- SiICH2CHCH2* → CH2CHCH2* + SiI* on Ni-terminated δ-Ni2Si(100) (b < a < c): rev-vdW-DF2 (remark: the saddle has no imaginary mode on a rigid slab; an earlier saddle may be higher) transition-state C–Si bond length for the bond being broken 2.86 angstrom, net Bader charge of the adsorbate at the transition state -0.07 e, ZPE correction to the forward barrier -0.04 eV
- Nb (Im-3m), jump of one solute Pt atom into a neighboring Nb vacancy, 2.86 Å jump with fractional vector 0.5, 0.5, 0.5: RPBE + a wind-force scattering model (remark: the same calculation in r2SCAN missed its lab check; its sign is often wrong in transition metals) electron-wind parameter K = ρZ_wind for I ∥ jump vector, counted negative when the wind drives the atom along the electron flow 55 μΩ·cm
- wurtzite Al0.75Sc0.25N with 8.33% Y on the cation sublattice, stress-free, one quasi-random Al32Sc12Y4N48 cell, single domain: r2SCAN (remark: not checked against measurements) e33 2.30 C m⁻², e31 -0.71 C m⁻², e15 -0.29 C m⁻², effective thin-film piezoelectric coefficient e31,f -2.00 C m⁻²
- SnH2 + Cl channel of gas-phase SnH2Cl dissociation: r2SCAN-D4//ωB97X-D3(BJ) (remark: not checked against measurements) bond cleavage energy at 0 K 3.05 eV
- free pair of neutral nitrogen and tellurium atoms, lowest electronic state found, spin-unrestricted: scalar-relativistic r2SCAN total spin squared ⟨S²⟩ at an interatomic distance of 0.15 Å 0.75, total spin squared ⟨S²⟩ at an interatomic distance of 0.2 Å 0.75, total spin squared ⟨S²⟩ at an interatomic distance of 0.25 Å 0.76, total spin squared ⟨S²⟩ at an interatomic distance of 0.3 Å 0.76, total spin squared ⟨S²⟩ at an interatomic distance of 0.35 Å 0.76, total spin squared ⟨S²⟩ at an interatomic distance of 0.4 Å 3.76
- near-interfacial V_O in an amorphous Al2O3/In3GaZn2O8 bilayer, both layers amorphous, 2.8 Å into the amorphous In3GaZn2O8 from interface 2, at a site bonded to 1 Ga + 1 In + 1 Zn, Fermi level at the VBM of amorphous In3GaZn2O8, against O2 molecules: r2SCAN (remark: one site in one model; includes a wider rearrangement of the stack; not checked against measurements) E_form(q = 0) 3.58 eV
- rock-salt magnesium monoxide, Ti dopant on a Mg site, in its lowest form at each charge: HSE06 (remark: the supercell may bias an open shell's anisotropy; a doubtful electronic state; not checked against measurements) (+1/0) charge transition level above the VBM at -1.5% hydrostatic volume change 4.974 eV, (+1/0) charge transition level above the VBM at +1.5% hydrostatic volume change 4.922 eV, (+1/0) transition level above the valence band maximum under -2% biaxial (001) in-plane strain, for the lowest-energy orientation 4.933 eV, (+1/0) transition level above the valence band maximum under +2% biaxial (001) in-plane strain, for the lowest-energy orientation 4.907 eV, ε(+1/0) − E_VBM for the lowest-energy orientation under [110] uniaxial stress at -1% strain 4.928 eV, ε(+1/0) − E_VBM for the lowest-energy orientation under [110] uniaxial stress at +1% strain 4.901 eV
- adsorbate-free (111) surface of CoSi2 with Si/Co/Si as its top three atomic layers, surface Si atom (bonded to 3 Co, and to N of the adsorbate; 0.2 Å above the adsorbate-free surface's top heavy atom) beside intact adsorbed NH, coverage 0.91 per nm²: PBEsol ΔSCF on r2SCAN+rVV10 geometries (remark: its lab check passed, but had no case like this; a bond of the surface opens) silicon 2p3/2 electron binding energy below the Fermi level after calibration against a single experimental peak 99.69 eV, Si 2p3/2 chemical shift referenced to the substrate's own Si 2p3/2 line 0.11 eV
- fluorite-type scandium(II) hydride (Fm-3m), r2SCAN structure: PBEsol + Boltzmann transport with a constant mean free path (remark: the same calculation in r2SCAN missed its lab check) 295 K ordinary Hall coeff. (low field, − for electrons, + for holes) 0.281 ×10⁻¹⁰ m³/C
- non-crystalline Al2O3 with 7.2 surface OH groups per square nanometer, reaction Ru(tmm)(CO)3 → Ru(tmm)(CO)2* + CO (Ru(tmm)(CO)3 = tricarbonyl(trimethylenemethane)ruthenium) at a full inhibitor layer of ethanol (bound by EtOH + OH* → C2H5O* + H2O; 5.4 per nm²), 1.11 nm² cell, gas at 10 Pa: transition-state theory on r2SCAN+rVV10 (remark: not checked against measurements; from a constrained structure, not a true saddle; one patch of a glass that a learned potential made; the final products' energy is unknown; the slab has a lower form; with estimated vibrations) log10 of net reaction events per site per second at 150 °C, disregarding competing reactions -51.6, log10 of net reaction events per site per second at 250 °C, disregarding competing reactions -41.8, log10 of net reaction events per site per second at 350 °C, disregarding competing reactions -35.1
- free pair of neutral chlorine and technetium atoms, lowest electronic state found: scalar-relativistic r2SCAN HOMO energy at 1.2 Å -4.39 eV, HOMO energy at 1.3 Å -4.38 eV, HOMO energy at 1.4 Å -4.32 eV, HOMO energy at 1.5 Å -4.33 eV, HOMO energy at 1.6 Å -4.26 eV, HOMO energy at 1.8 Å -4.13 eV
- amorphous In-Ga-Zn oxide (In:Ga:Zn = 1:3:6), Ga atom (bonded to 4 O; 3.21 Å from the defect) at interstitial H (charge +1; as a hydroxyl; nearest metals Ga at 2.4 Å, Zn at 2.6 Å, Zn at 2.7 Å, Zn at 2.8 Å and Ga at 3.2 Å): LAK on r2SCAN geometries (remark: such values missed their lab check; a learned potential made the glass) ⁷¹Ga quadrupole coupling constant (C_Q) 10.0 MHz
- otherwise H-covered 3C-SiC(001)-2×1, band of the bend of SiH bonded to two C and Si (the higher in wavenumber of 2 such; one mode per cell) at the reacting site before the step C2H2(g) → C2H2* (at the two atoms of one dimer (bare Si and bare Si)), 1.5 nm² cell: rev-vdW-DF2 (remark: less sure, as it couples to atoms that were held) ν̃_harm 707 cm^-1
- CHCHCCCH* → CHCHCCC* + H* on Ni/Si-terminated NiSi(111): RPBE//rev-vdW-DF2 (remark: not checked against measurements) reaction energy with each species adsorbed separately 0.59 eV
- W(110) whose terrace holds 5.3 Cl atoms per nm², etch step *WCl3 + *Cl → WCl4(g) (the W is an adatom, and takes Cl from the terrace), 1.13 nm² cell: RPBE//r2SCAN+rVV10 (remark: not checked against measurements; the open-shell product is less sure) effective activation energy Ea,eff (largest uphill climb from any state to a later one, desorption included) 2.90 eV
- planar-constrained hexagonal h-Al0.67Sc0.33N with 16.7% of the cations replaced by La, clamped to the wurtzite phase's (0001) plane at -1% biaxial strain, one quasi-random Al24Sc16La8N48 cell: HSE06 on r2SCAN+rVV10 geometries (remark: not checked against measurements) energy relative to the wurtzite film 297.1 meV per formula unit
- a bilayer of α-In2Se3 (fourfold side up) on α-In2Se3 (fourfold side down) in AbBcA CaBbC stacking, sites lettered from the bottom, anions in capitals: rev-vdW-DF2 with spin-orbit coupling (remark: not checked against measurements) E_VBM(Γ) − E_vac (top side) -5.223 eV, layer 1 contribution to the VBM (layers counted from the bottom) 50 %, layer 2 contribution to the VBM (layers counted from the bottom) 50 %, E_CBM(Γ) − E_vac (top side) -4.758 eV, layer-projected weight of the conduction band minimum (CBM) on layer 1 from the bottom 50 %, layer-projected weight of the conduction band minimum (CBM) on layer 2 from the bottom 50 %
- Ta((CH3)3CN)(CH3NCH2)(N(CH3)2)2 adsorbed on Al-terminated Al3Ta(110): rev-vdW-DF2 (remark: this method missed its lab check) formation energy w.r.t. Ta(s) + CH4(g) + NH3(g) + H2(g) 5.18 eV
- clean GaAs(110) surface, reaction As2(g) → As2* (adsorption of a growth species), 1.35 nm² cell: r2SCAN+rVV10 (remark: not checked against measurements) adsorption energy E_ads (negative if bound) -1.27 eV
- non-crystalline Si3N4 with 4.3 surface NH2 and 4.3 surface NH per square nanometer, reaction [C5HF6O2]* + Hf(NMe2)4 → NMe2* + [C5HF6O2]Hf(NMe2)3 (Hf(NMe2)4 = tetrakis(dimethylamido)hafnium) at a full inhibitor layer of hexafluoroacetylacetone (enol) (bound by Hhfac + NH2* → C5HO2F6* + NH3; 1.7 per nm²), 1.16 nm² cell, gas at 10 Pa: transition-state theory on optB88-vdW//r2SCAN+rVV10 (remark: not checked against measurements; its edge-sharing tetrahedra may be unusually reactive; one patch of a glass that a learned potential made; the slab has a lower form; with estimated vibrations) log10 of net reaction events per site per second at 150 °C, disregarding competing reactions -20.7, log10 of net reaction events per site per second at 250 °C, disregarding competing reactions -18.1, log10 of net reaction events per site per second at 350 °C, disregarding competing reactions -16.2
- SiH(NMe2)3 adsorbed on a free monolayer of h-BN, coverage 0.74 per nm², intact: r2SCAN+rVV10 net Bader charge of the adsorbate -0.01 e, vacuum-level change caused by the adsorbate 0.11 eV
- C49 hafnium disilicide, axes c < a < b: r2SCAN + Boltzmann transport with electron-phonon scattering (remark: this method missed its lab check on Hall coefficients for a constant mean free path; so anisotropic that a polycrystal's value can lie far from the mean) ordinary low-field Hall coefficient RH for B ∥ a at 295 K (negative for electrons) -17.8 ×10⁻¹⁰ m³/C, ordinary RH (B ∥ b, B → 0, 295 K) -1.41 ×10⁻¹⁰ m³/C, low-field ordinary RH (295 K, H ∥ c) -21.1 ×10⁻¹⁰ m³/C, direction-averaged ordinary low-field Hall coefficient RH at 295 K (negative for electrons) -13.5 ×10⁻¹⁰ m³/C, Hall mobility μH limited by electron-phonon scattering (T = 295 K, from orientationally averaged quantities) 83 cm² V⁻¹ s⁻¹
- diamond cubic Si (Fd-3m), B on Si's site next to Te on Si's site, in its lowest form at each charge: HSE06 trap level Et − Ev (+/0) 1.04 eV, pressure coefficient of ε(+1/0) − EV -8 meV/GPa, pressure coefficient of the energy separation from the (+1/0) level up to the CBM -10 meV/GPa
- P21/c Hf0.5Zr0.5O2 co-doped with 6.25% Gd and 6.25% Sc on the cation sublattice, charge-compensated by vacancies on 3.12% of O sites, stress-free, one quasi-random Hf14Zr14Gd2Sc2O62 cell: HSE06 (remark: not checked against measurements) pseudocubic lattice parameter, shortest axis 5.187 angstrom, intermediate-length cell edge in the pseudocubic setting 5.188 angstrom, length of the longest pseudocubic cell edge 5.340 angstrom